DFT results

cubic Re1 S1 Te1 [F$\bar{4}$3m]
functional: r2SCAN meta-GGA
Hill-averaged shear modulus G$_{H}$: 48.63 GPa
aggregate Young's modulus Y (VRH): 121.4 GPa
elastic modulus C$_{11}$: 134.8 GPa
elastic modulus C$_{12}$: 53.05 GPa
elastic modulus C$_{44}$: 54.61 GPa

tetragonal Al1 Fe2 La1 O6 [P4/mmm]
functional: r2SCAN meta-GGA
ΔH$_{f}$: -1.9 eV/atom

cubic Am1 O2 [Fm$\bar{3}$m]
functional: PBEsol+SOC
magnetization M: 1.6 μB per atom

monoclinic C$_{10}$H$_{4}$Br$_{2}$N$_{4}$S$_{4}$ [P2$_{1}$/c], under an applied pressure of 2 GPa
functional: HISS
theoretical band gap E$_{g}$: 2.0 eV

L12 Ni3Sn [Pm-3m], -1.2% uniaxial strain along [001]
functional: r2SCAN meta-GGA
calculated density: 9.765 g/cc
average nearest-neighbour interatomic distance: 2.600 Å
shortest Sn–neighbor distance in the first coordination shell: 2.600 Å
longest Sn–X distance (X = first-shell neighbor): 2.622 Å
average transverse strain: 0.431 %

tetragonal Ag2 Ga2 Y1 [I4/mmm]
functional: DFT (PBEsol)
remark: doubtful: the cell is unstable against strain in DFT
elastic modulus C$_{11}$: 78.03 GPa
elastic modulus C$_{12}$: 105.5 GPa
elastic modulus C$_{13}$: 81.05 GPa
elastic modulus C$_{33}$: 120.6 GPa
elastic modulus C$_{44}$: 32.31 GPa

monoclinic Ge1 Sc4 Se3 [P2/c]
functional: DFT-LDA
D(E) averaged from about 0.4 eV below to about 0.4 eV above E$_{F}$: 0.452 states/eV per atom

tetragonal Br4 I2 Na2 Nb1 [I4/mmm]
functional: DFT (PBEsol)
atomic volume: 32 Å^3/atom

Co5Pd4 [I4/mmm]
functional: EAM (force field)
elastic modulus C$_{44}$: 91.12 GPa
ν (Hill average): 0.353
polycrystalline longitudinal elastic wave velocity v$_{l}$: 5.141 km s⁻¹
polycrystalline transverse sound velocity: 2.451 km s⁻¹
θ$_{D}$^el: 349.4 K

trigonal Ge4 Si1 Sn7 [P3m1]
functional: PET-OMat-S (machine-learned potential)
Hill-averaged shear modulus G$_{H}$: 23.77 GPa
aggregate Young's modulus Y (VRH): 59.93 GPa
elastic modulus C$_{11}$: 75.80 GPa
elastic modulus C$_{12}$: 25.25 GPa
elastic modulus C$_{13}$: 21.99 GPa
elastic modulus C$_{33}$: 86.01 GPa

orthorhombic Fe5 In1 [Cmmm]
functional: mBEEF
remark: doubtful: the average over energy may be far from the value at the Fermi level itself, and can even change the other way
D(E) averaged from about 0.2 eV below to about 0.2 eV above E$_{F}$: 0.528 states/eV per atom

tetragonal Ag2 Mg3 P2 Te1 [P4/mmm]
functional: SevenNet-l3i5 (machine-learned potential)
atomic volume: 20 Å^3/atom

tetragonal Ag6 In1 V1 [P4/mmm]
functional: r2SCAN meta-GGA
remark: not the ground state
bulk modulus: 97 GPa

monoclinic Al1 Ga1 In1 Sb3 [Cm]
functional: HSE06 hybrid DFT
lattice constant a: 14.72 Å
unit cell dimension b: 4.441 Å
lattice parameter c: 6.287 Å
calculated density: 5.153 g/cc
average nearest-neighbour interatomic distance: 2.688 Å
conventional unit cell angle β: 115.3 deg

cubic O6 Pb3 W1 [Fm$\bar{3}$m], under an applied pressure of 1.5 GPa
functional: DFT-LDA
theoretical band gap E$_{g}$: 0.0 eV

rhombohedral Cr1 F6 Tl1 [R$\bar{3}$]
functional: HSE06 hybrid DFT
magnetization M: 0.1 μB per atom

tetragonal Cd2 S2 Se1 Sn1 [I4mm], +0.75% biaxial strain parallel to (110)
functional: r2SCAN meta-GGA
D(E) averaged from about 0.2 eV below to about 0.2 eV above E$_{F}$: 0.119 states/eV per atom
strain energy: 0.848 meV atom⁻¹
avg. in-plane stress (+ = tension): 0.948 GPa

triclinic H16 O4 P2 Sn6 [P$\bar{1}$]
functional: rVV10
atomic volume: 15 Å^3/atom

Ba6MoWO12 [R-3], +2% biaxial strain in the (10-10) plane
functional: HSE06 hybrid DFT
theoretical lowest direct bandgap: 3.984 eV
strain energy: 5.823 meV atom⁻¹
avg. in-plane stress (+ = tension): 2.458 GPa

orthorhombic B1 Ni2 Pd1 [Cmcm], +0.5% biaxial strain parallel to (001)
functional: r2SCAN meta-GGA
longest Pd–X distance (X = first-shell neighbor): 2.677 Å
strain perpendicular to the (001) plane: -0.752 %

orthorhombic Cs1 Pd1 Se2 Tl1 [Imm2]
functional: DFT-LDA
remark: doubtful: it includes the strain energy of another functional's geometry
ΔH$_{f}$: -0.6 eV/atom

tetragonal Co1 Nb5 W4 [P4/mmm]
functional: SevenNet-l3i5 (machine-learned potential)
remark: not the ground state; without LO-TO splitting
top zone-centre optical mode: 215 cm^-1

monoclinic Br6 Ca1 Sr2 [C2/m]
functional: r2SCAN+D3(BJ)
atomic volume: 34 Å^3/atom

cubic Ba2 Co1 O6 Se1 [Fm$\bar{3}$m]
functional: PET-OMat-S (machine-learned potential)
lowest zone-centre optic mode frequency (negative when imaginary): 127.5 cm^-1